VASP (PBE-D3) predicts that LAU-type SiO2 at 270 K and 1 bar (Kr alone) has a barrier to diffusion through the crystal of 6.04 RT and a common logarithm of the Henry constant in mmol per gram per bar of 1.41.